{"formula": "three-step thermal ALD of Ni₂Al₃ with Ni(CH₂CHCH₂)₂, Al(CH₃)₃ and H₂ pulses, in that order, on Al-terminated Ni₂Al₃(101̄1)", "case": "doses: 10 Pa for 2 s then 100 Pa for 10 s then 100 Pa for 10 s, with 5 s purges", "xc": "a mean-field microkinetic model on r2SCAN+rVV10//rev-vdW-DF2 (worse than guessing on published processes)", "remark": "this model missed its lab check; growth from the precursor alone may be false; the precursor already loosens a ligand as it lands; the model has no sink for the precursor's carbon, so any that stays limits growth; no growth of Ni2Al3, with solid C favoured; that may be false, as this functional puts deposition too far uphill", "net Al GPC at 100 °C [atoms/nm²]": 0.016, "net Ni GPC at 100 °C [atoms/nm²]": 0.021, "net Al GPC at 200 °C [atoms/nm²]": 0.085, "net Ni GPC at 200 °C [atoms/nm²]": 0.081}